Simulation summary

r²SCAN run on ZrSi2 [Cmcm], free-standing 0.84 nm thick (110) film, 14 atomic layers, both faces Si-terminated and cut 0.37 Å above the next Si layer finished: relaxed interlayer spacing (layers 1 and 2 from the top) = 0.339 Å, relaxed interlayer spacing (layers 2 and 3 from the top) = 1.025 Å, relaxed interlayer spacing (layers 3 and 4 from the top) = 0.360 Å
r²SCAN run on wurtzite-type GaN with indium substituted on 16.7% of the cation sites, (0001) film, -3% biaxial strain, Ga₄₀In₈N₄₈ SQS cell, homogeneous polarization switching via the h-BN-like structure (remark: not checked against measurements) finished: switching barrier = 638.9 meV per formula unit, energy of the reversed state relative to the start, with the dopants left in place = 0.2 meV per formula unit, spontaneous polarization (half the charge switched along c) = 141.0 μC/cm²
HSE06 on r2SCAN geometries run on cubic indium phosphide [F-43m, no. 216], Fe_In at the In core of the 30° Shockley partial dislocation, Burgers vector 1/6⟨112⟩, line along ⟨110⟩, glide plane (111), core structure: glide set, with its core atoms paired along the line, one defect per 16.7 Å of line (remark: the same calculation in r2SCAN missed its lab check in Si; includes the potential of a charged line, which depends on the cell) finished: binding energy to the dislocation (positive if they attract, Fermi level 0.83 eV above the valence band) = 0.80 eV, binding energy to the dislocation (positive if they attract, Fermi level 1.33 eV above the valence band) = -0.08 eV
HSE06 run on wurtzite gallium nitride, Nb at the Ga position, charge +1, spin 1/2, about C1 symmetry, nucleus: Ga with 4 N at 1.93 to 1.96 Å, 3.28 Å from the atom with the most spin, the higher in isotropic coupling's size of 2 such (remark: the isotropic part lacks core polarization) finished: principal ⁶⁹Ga hyperfine value (smallest in size) = 89.1 MHz, principal ⁶⁹Ga hyperfine value (middle in size) = 89.6 MHz, principal ⁶⁹Ga hyperfine value (largest in size) = 102 MHz
r2SCAN+rVV10 run on amorphous GeS2, one HF molecule, at one cell's bottleneck, in a ring of 8 Ge and 8 S atoms, centred 2.41 Å from the nearest atom of the undisturbed glass, closest contact H to S 1.97 Å (remark: a learned potential made the glass) finished: length of the hop over the barrier = 3.2 Å, largest net move of an atom of the glass in the hop over the barrier = 0.4 Å, barrier of that single hop from its shallower side (at coarser settings) = 0.08 eV, barrier of that single hop from its deeper side (at coarser settings) = 0.24 eV
HISS run on an O vacancy near the interface of amorphous La2O3 on amorphous SiO2, 3.1 Å into the amorphous La2O3 from interface 1, at a site bonded to 4 La (remark: one site in one model; not converged with the cell's size; a charge may be bound only by the small cell; the same calculation in HSE06 missed its lab check) finished: effective correlation energy U (charge -1) = 0.44 eV
PBEsol run on bare a-InGaZnO₄ (amorphous InGaZnO₄) surface, band of the antisymmetric deformation of CH3 bonded to Ga (2 modes per cell) at the reacting site after the step AlMe2* → AlMe* + Me* (earlier: AlMe3 monomer dissociates at its bond to Me), 1.2 nm² per periodic cell (remark: not checked against measurements; one small patch, and a learned potential made the glass; the product may have lower forms; rough, from few k-points) finished: infrared intensity (per cell, summed over both in-plane directions) = 1.6 km/mol
HSE06 run on interstitial O near the interface of Al2O3 on cation-terminated In0.5Ga0.5As(001), 0.7 Å into the In0.5Ga0.5As from interface 2, the lower cation-terminated (001) face of In0.5Ga0.5As against Al2O3, bonded to 1 Al + 1 Ga + 1 In at charge 0, bonded to 1 Al + 1 Ga at charge -2 (remark: one site in one model; one charge is only metastable; the defect moves or rebonds away from this site; this method missed its lab check) finished: vertical level above valence band of In0.5Ga0.5As (charge -1 to 0) = 0.78 eV, relaxation energy after the vertical transition (charge -1 to 0) = 0.48 eV, mass-weighted displacement ΔQ between the charge states (0/-1) = 6.0 amu^½ Å
harmonic transition-state theory on RPBE//rev-vdW-DF2 run on reaction Rh(acac)(cod)* → Rh(cyclo[CH2CH2CHCHCH2CHCHCH])(acac)* + H* on Rh(111) precovered with 5.7 CO per nm², 1.57 nm² cell, acac: acetylacetonate, cod: 1,5-cyclooctadiene (remark: any barrier to entering the layer is left out; may be too fast, as any rise to the separated fragments isn't counted) finished: log10 of the reaction probability per collision from the gas (300 °C, if the layer doesn't block it) = -27.1
r2SCAN ΔSCF run on amorphous Ga-Zn oxide (Ga:Zn = 2:1), O atom (neighbours Ga at 1.84 Å (which has 4 O), Ga at 1.95 Å (3 O), Zn at 2.03 Å (4 O), Zn at 2.38 Å (5 O); 3.26 Å from the defect) at an O vacancy (charge 0; the missing O was bonded to 2 Ga and 1 Zn; nearest metals Ga at 1.5 Å, Ga at 1.5 Å, Zn at 2.3 Å, Ga at 2.9 Å and Ga at 3.3 Å) (remark: not checked against measurements; a learned potential made the glass) finished: core-level O 1s binding-energy shift (relative to its element's mean in the defect-free film) = -0.13 eV
harmonic transition-state theory on rev-vdW-DF2 run on *MoO₂(NH₂)Br₂ → *MoO₂(HBr)(NH)Br on β-Mo₂N(001) (Mo/N termination) (remark: this method missed its lab check on barriers) finished: log10 of the backward rate constant in s⁻¹ (300 °C) = 11.9
rev-vdW-DF2//r2SCAN+rVV10 run on β-Si3N4(0001) with 6.0 F and 6.0 NH per nm², etch step (*N)SiF3 + H2O(g) → *NH + SiF3(OH)(g) (H2O breaking the last Si-N back bond; once the site has reacted with 2 HF), 1.50 nm² cell (remark: r2SCAN+rVV10 missed its lab check on barriers) finished: activation barrier (from the adsorbed state) = 1.35 eV, transition-state energy (relative to the separated reactants) = 0.91 eV, reverse barrier (from the adsorbed products) = 1.62 eV
HSE06 run on interstitial Cl atom in the vicinity of the a-Al₂O₃/a-InGa₃Zn₂O₈ interface, 1.3 Å into the amorphous InGa3Zn2O8 from interface 2, bonded to 1 Ga + 1 In + 1 Zn at charge +1, bonded to 1 Ga + 1 Zn at charge -1, Fermi level at the VBM of amorphous InGa3Zn2O8, against Cl2 molecules (remark: one site in one model; includes a wider rearrangement of the stack; the defect moves or rebonds away from this site; not converged with the cell's size; not checked against measurements) finished: formation energy (charge +1) = -0.72 eV
a mean-field microkinetic model on r2SCAN+rVV10//rev-vdW-DF2 (worse than guessing on published processes) run on thermal ALD of ScSi on Sc/Si-terminated ScSi(010) (axes c < a < b) from ScI3, then Si2Cl6, then H2, doses: 10 Pa for 2 s then 100 Pa for 10 s then 100 Pa for 10 s, with 5 s purges (remark: this model missed its lab check; the model has no silicide that is richer in Si; some by-products' volatility is assumed; no growth of ScSi; that may be false, as this functional puts deposition too far uphill) finished: net Sc growth per cycle (300 °C) = 0.00 atoms/nm², net Sc growth per cycle (400 °C) = 0.00 atoms/nm²
LAK on r2SCAN geometries run on amorphous form of Ga₂O₃, O atom (neighbours Ga at 1.92 Å (which has 4 O), Ga at 2.00 Å (4 O), Ga at 2.01 Å (5 O), Ga at 2.34 Å (5 O); 2.07 Å from the defect) at an O vacancy (charge +2; the missing O was bonded to 3 Ga; nearest metals Ga at 1.7 Å, Ga at 2.1 Å, Ga at 2.8 Å, Ga at 3.1 Å and Ga at 3.6 Å) (remark: such values missed their lab check; a learned potential made the glass; includes a lasting rearrangement of the glass) finished: quadrupole coupling C_Q of ¹⁷O = -4.12 MHz, field-gradient asymmetry η = 0.74
PBEsol run on alpha-cristobalite SiO₂ (101) surface carrying 4.9 × 10¹⁴ single silanols/cm², band of the Si-O stretch of OH bonded to Si (mixed with the bend of OH bonded to Si; the lower in wavenumber of 2 such; one mode per cell) at the reacting site before the step O-HfCl2(OH)* + H2O → O-HfCl(OH)2* + HCl (earlier: HfCl4 binds at O-H and loses Cl as HCl, then H2O replaces the grafted group's Cl with OH, releasing HCl), 1.6 nm² per periodic cell finished: mean length of the stretching bonds = 1.620 Å
DD-r2SCAN run on m-hafnium oxide, N–Sn defect pair (N_{O}–Sn_{Hf}), ground-state configuration in each charge state (remark: not checked against measurements) finished: lowest principal value of the elastic dipole (positive if it expands the crystal) (charge +1, Fermi level at the valence band top) = -2.8 eV, middle principal value of the elastic dipole (positive if it expands the crystal) (charge +1, Fermi level at the valence band top) = 0.2 eV, highest principal value of the elastic dipole (positive if it expands the crystal) (charge +1, Fermi level at the valence band top) = 13.5 eV
RPBE//r2SCAN+rVV10 run on bare AlN(10-10) following chlorine adsorption, 8.6 × 10¹⁴ cm⁻² Cl added, reaction Cl(g) → Cl(surface), 0.93 nm² slab cell (remark: not checked against measurements; a rebuilt layer, which a real surface needn't reach) finished: mean reaction energy (from zero up to this coverage) = -2.75 eV
optB88-vdW on rev-vdW-DF2 geometries run on bare θ-TaN(0001), Ta termination, ordered monolayer of the thiol C12H26S (R-SH → RS* + ½ H2, R = dodecyl), areal density 5.38 nm⁻², 2-molecule supercell (remark: this kind of calculation missed its lab check; such changes were mostly too negative; noisy by about 0.05 eV) finished: change in work function on coating = -2.52 eV
RPBE on r2SCAN+rVV10 geometries run on a shorted capacitor of polar (Pca21) ZrO2 (001) between LaO-ended LaNiO3(001) electrodes, 8 cation planes thick, cubic perovskite LaNiO3 strained to fit the film, abrupt single-domain model, polarization counted from cubic fluorite (remark: not checked against measurements; the electrode is strained by up to 5.7%; an electrode reconstructed) finished: out-of-plane electric field in the film (negative if it opposes the polarization) = -1.9 MV/cm
r²SCAN run on cubic platinum dialuminide [Fm-3m, no. 225], free-standing (100) slab, 3.15 nm thick,, 21 atomic layers, symmetric Al termination (remark: this method missed its lab check on elements' work functions) finished: work function = 4.00 eV
rev-vdW-DF2 run on CH₃C(CH₂)N adsorbed on the Si-terminated CoSi₂(111) surface precovered with 16.1 Si atoms/nm², slab cell with a surface area of 1.12 nm² finished: shortest bond from adsorbate C to surface Si = 1.92 Å, shortest bond from adsorbate N to surface Si = 1.72 Å, longest C-H bond length within the adsorbate = 1.11 Å, longest C-C bond length within the adsorbate = 1.54 Å, C-N bond length within the adsorbate = 1.28 Å
ωB97M-V/SMD//B3LYP-D4 run on Sn-O bond-breaking step in wet etching of SnO₂ (modeled by the Sn(OH)₃-OSn(OH)₃ cluster) by liquid water, pure-water hydrolysis, 3 explicit water molecules added (remark: this method missed its lab check; includes the metal's uptake of water; the metal may hold too few waters; forms with a further bridge, which can be much lower, were left out) finished: Gibbs energy of the reactant complex relative to the separated reactants (25 °C) = -96.1 kJ/mol, Gibbs energy of the transition state relative to the separated reactants (Sn-O breaks, 25 °C) = -48.9 kJ/mol, Gibbs energy of the product complex relative to the separated reactants (25 °C) = -58.5 kJ/mol
LAK + defect scattering theory run on Zr4Al3 [P6/mmm], C at a vacancy of Al near Al on Zr's site, replacing one 2d Zr atom (remark: not checked against measurements; another form may be the real one) finished: residual resistivity in the dilute limit (averaged over directions) = 41.6 μΩ cm per at.%
r2SCAN+rVV10 run on H-terminated Si(001)-(2×1), loss peak (mostly the Si-H stretch of SiH2 bonded to two Si) in the infrared difference spectrum (after less before, reacting groups only, field normal to the surface, 20 cm-1 line width) of the step H* + H* → H2(g) (with one atom from each of two neighbouring top atoms that aren't dimerised (SiH-H and SiH-H); each site atom also has an outer H), 2.4 nm² per periodic cell (remark: not checked against measurements; the product may have lower forms) finished: infrared intensity lost (per cell, as that of one line of the same height) = 16 km/mol
rev-vdW-DF2 run on TiO on the mixed nitrogen/titanium-terminated TiN (100) surface (remark: this method missed its lab check) finished: formation energy (against Ti(s), H2O(g) and H2(g)) = -0.69 eV
HSE06 on r2SCAN geometries run on amorphous indium gallium zinc oxide with an atomic ratio of In:Ga:Zn = 2:3:1, O atom (bonded to 2 In and 2 Ga; 3.97 Å from the defect) at interstitial H (charge -1; as H on metal; nearest metals Zn at 1.7 Å, Zn at 2.0 Å, In at 2.4 Å, In at 2.8 Å and Ga at 3.6 Å) (remark: such values missed their lab check; a learned potential made the glass; usually not the lowest form at this charge; includes a lasting rearrangement of the glass) finished: quadrupole coupling C_Q of ¹⁷O = 4.13 MHz
HSE06 run on interstitial H near the interfaces of the Si(001)/SiO₂/HfO₂ stack, 4.8 Å into amorphous HfO₂ from interface 2, the first SiO₂/HfO₂ interface, bonded to 1 O at charge +1 and to 3 Hf at charge -1 (remark: one site in one model; the H stays a proton, with its electrons on the stack's own atoms; this method missed its lab check) finished: isotropic Hf-177 hyperfine coupling of the atom with the most spin (charge state 0) = 260.7 MHz
r²SCAN run on 4H-silicon carbide [P6₃mc, no. 186], vanadium at the Si position paired with a H interstitial defect, at a hexagonal (h) Si lattice site, total spin moment 2 μB in the 0 charge state and 1 μB in the -1 charge state, a metastable rather than ground state in the 0 charge state finished: mass-weighted displacement ΔQ between the charge states (0/-1) = 2.94 amu^½ Å, largest displacement of an atom between the charge states (0/-1) = 1.54 Å
r2SCAN+rVV10 run on a single Ni adatom on Co(0001) under 1.5% of biaxial compression (remark: not checked against measurements) finished: hopping diffusion barrier in the easiest direction = 0.047 eV
HSE06 run on La on Hf's site near the interface of monoclinic HfO2(001) on amorphous SiO2, 0.9 Å into the monoclinic HfO₂ layer from interface 2, 7-fold coordinated by O (remark: one site in one model; a metastable level; involves a charge at which the stack's own anions bond to each other; this method missed its lab check) finished: transition level above valence band of monoclinic HfO2 (+1/0) = 1.51 eV, transition level below conduction band of monoclinic HfO2 (+1/0) = 4.17 eV, transition level above valence band of amorphous SiO2 (+1/0) = 2.12 eV, transition level below conduction band of amorphous SiO2 (+1/0) = 5.35 eV
PBE0-D3(BJ)/SMD//B3LYP-D4 run on aqueous cleavage of the In-O bond of In(OH)2(H2O)-OZn(OH)(H2O)2 (a cluster model of an oxide of In, Ga, Zn or Sn, such as IGZO or ITO) by acid hydrolysis with H3O⁺, 1 M etchant, +3 explicit H2O, hydrolytic cleavage (remark: this method missed its lab check; includes the metal's uptake of water; the metal may hold too few waters; forms with a further bridge, which can be much lower, were left out) finished: Gibbs energy of the reactant complex relative to the separated reactants (25 °C) = -41.4 kJ/mol, Gibbs energy of the transition state relative to the separated reactants (In-O breaks and H transfer, 25 °C) = -10.8 kJ/mol